* Al3InP2As2 (Pm): HSE06 (remark: doubtful: it includes the strain energy of another functional's geometry) energy of mixing from In2PAs and Al2PAs in the R3m structure 23.11 meV/atom